First-principles data

The band of the Si-O stretch of OH bonded to Si (mixed with the bend of OH bonded to Si; motion of the slab's own bonds; the higher in wavenumber of 2 such; 2 modes per cell) at the reacting site after the step O-Ru(C5H5)* + H2O + H2O → O-Ru(OH)* + CpH + H2O (earlier: RuCp2 binds at O-H and loses Cp as CpH) on SiO2(101) (α-cristobalite, 4.9 single silanols/nm²) (1.6 nm² surface cell) was studied in rev-vdW-DF2 (remark: such values missed their lab check in r2SCAN+rVV10; the product may have lower forms), where its intensity-weighted harmonic frequency ΣI_iω_i/ΣI_i equals 921 1/cm.
The band of the symmetric Mo-O stretch of O bonded to three Mo (one mode per cell) at the reacting site after the step OMe* → O* + CH3* (earlier: OMe is adsorbed alone) on uncovered (110) face of molybdenum (1.1 nm² surface cell) was studied in DFT-PBEsol (remark: such values missed their lab check in r2SCAN+rVV10; the product may have lower forms), where its band position (harmonic approximation) equals 540 1/cm.
Within HSE06 at r2SCAN's lattice, a complex of an oxygen substitutional on phosphorus and an oxygen substitutional on phosphorus in cubic gallium phosphide (charge -2, C1 symmetry, local vibrational mode: the highest of 5, mainly a stretch of Ga-O) (remark: the cell may be too small) is found to have an ω_harm (64-site cell, 1 k-point) of 613 1/cm.
A complex of fluorine in an interstitial position and a phosphorus substitutional on nitrogen in wurtzite gallium nitride in P63mc, #186 (charge -1, Cs symmetry, local vibrational mode: the 9th highest of 9, mainly a stretch of Ga-F, in a phonon gap) was studied in DFT (r2SCAN) (remark: its lab check passed, but had no case like this; the structure may be metastable in r2SCAN), where its harmonic wavenumber ν̃ equals 353 1/cm.